DFT results

r2SCAN on HSE06 geometries gives a vacant carbon site next to a vacant silicon site in 4H-SiC (4H polytype, charge +1, spin 3/2, on the hexagonal site of C and the hexagonal site of Si, about C3v symmetry, nucleus: C with 4 Si at 1.88 to 1.89 Å, 2.91 Å from the atom with the most spin, mean of 6 alike) (remark: a state with opposed spins is lower; not HSE06's ground state; in a test radical the isotropic part was over 25% off the all-electron value) an isotropic ¹³C hyperfine coupling constant of 7.62 MHz and a dipolar part of the ¹³C hyperfine interaction, (A∥ − A_iso)/2 of 1.73 MHz.